DFT results

transition-state theory on r2SCAN+rVV10 run on clean Ru(0001), reaction Ru(EtCp)2 → C14H17Ru* + H* (by C-H scission; Ru(EtCp)2 = bis(ethylcyclopentadienyl)ruthenium) at a full inhibitor layer of butyl(dimethylamino)dimethylsilane (bound by SiMe2(nBu)(NMe2) → SiC8H20N* + ½ H2; 1.9 per nm²), less one molecule per cell,, 1.57 nm² periodic slab, gas held at 10 Pa (remark: not checked against measurements; an unconfirmed saddle; the inhibitors move aside, over an unknown barrier; with estimated vibrations) finished: log10 of the net rate per site in s⁻¹, ignoring competing reactions (150 °C) = 3.5, log10 of the net rate per site in s⁻¹, ignoring competing reactions (250 °C) = 2.8, log10 of the net rate per site in s⁻¹, ignoring competing reactions (350 °C) = 2.1
transition-state theory on r2SCAN+rVV10 run on amorphous HfO2 with a surface F density of 6.7 nm⁻², reaction F* + Hf(MeCp)2Me(OMe) → OMe* + Hf(MeCp)2MeF (Hf(MeCp)2Me(OMe) = methoxo(methyl)bis(methylcyclopentadienyl)hafnium), 1.19 nm² periodic slab, gas held at 10 Pa (remark: this method missed its lab check on sticking probabilities; one patch of a glass that a learned potential made; the saddle may be that of another motion; the slab has a lower form) finished: log10 of the net rate per site in s⁻¹, ignoring competing reactions (150 °C) = 0.7, log10 of the net rate per site in s⁻¹, ignoring competing reactions (250 °C) = 3.4, log10 of the net rate per site in s⁻¹, ignoring competing reactions (350 °C) = 3.4, log10 of the net rate per site in s⁻¹, ignoring competing reactions (450 °C) = 2.5